Simulation summary

AlGaO3 [Pna21, No. 33], gallium self-interstitial by r²SCAN with HSE06 band edges -> unpaired electron count at charge +3 0.00, unpaired electron count at charge +2 1, unpaired electron count at charge +1 0.00
ZnCdSe2 [R3m, No. 160], zinc-site cobalt by r²SCAN+rVV10 with HSE06 band edges -> unpaired electron count at charge 0 3
WBa2O3F4 [Cc, No. 9], barium-site vacancy, site at 0 0.12 0, multiplicity 4, Wyckoff letter a by r²SCAN with HSE06 band edges -> unpaired electron count at charge +3 1, unpaired electron count at charge +2 0.00, unpaired electron count at charge -1 1, unpaired electron count at charge -2 0.00
Mg2ZnO3 [Cmc21], Li on Zn's site by r²SCAN with HSE06 band edges (remark: further charges may be stable) -> unpaired electron count at charge 0 1, unpaired electron count at charge -1 0.00
Be2PN3 [Cmc21, No. 36], beryllium-site manganese by r²SCAN with HSE06 band edges -> unpaired electron count at charge +3 2, unpaired electron count at charge +2 3, unpaired electron count at charge +1 4, unpaired electron count at charge 0 5, unpaired electron count at charge -1 4, unpaired electron count at charge -2 3
Y2OS2 [P21/c, No. 14], yttrium-site magnesium, atomic position 4e: 0.08, 0.14, 0.32 by r²SCAN with HSE06 band edges (remark: further charges may be stable) -> unpaired electron count at charge 0 1, unpaired electron count at charge -1 0.00
AlInMgTe4 [I-4, No. 82], magnesium-site chromium by r²SCAN+rVV10 with HSE06 band edges -> unpaired electron count at charge +1 3, unpaired electron count at charge 0 4, unpaired electron count at charge -1 5
Al8SbAs7 [F-43m, No. 216], antimony-site vacancy by r²SCAN with HSE06 band edges (remark: further charges may be stable) -> unpaired electron count at charge +3 0.00, unpaired electron count at charge +1 0.00, unpaired electron count at charge 0 1, unpaired electron count at charge -1 0.00
AlIn3P4 [P-43m, No. 215], phosphorus-on-indium antisite defect by r²SCAN with HSE06 band edges -> unpaired electron count at charge +2 0.00, unpaired electron count at charge +1 1, unpaired electron count at charge 0 0.00, unpaired electron count at charge -1 1
AlVO4 [P-1], interstitial O by r²SCAN with HSE06 band edges -> unpaired electron count at charge +3 1, unpaired electron count at charge +2 0.00, unpaired electron count at charge +1 1, unpaired electron count at charge 0 0.00, unpaired electron count at charge -1 1, unpaired electron count at charge -2 0.00
VCu3Te3S [R3m, No. 160], copper-on-vanadium antisite defect by r²SCAN with HSE06 band edges -> unpaired electron count at charge -2 2
CaB4S7 [Pmn21, No. 31], boron-site vacancy, 4b (0.25, 0.17, 0.39) by r²SCAN with HSE06 band edges (remark: further charges may be stable) -> unpaired electron count at charge +3 0.00, unpaired electron count at charge +2 1, unpaired electron count at charge +1 0.00, unpaired electron count at charge -1 0.00, unpaired electron count at charge -2 1, unpaired electron count at charge -3 0.00